formula  space group  case  functional  surface energy γ [J/m²]
Fe5CoGa2  Pbam  (041) surface  r²SCAN  1.9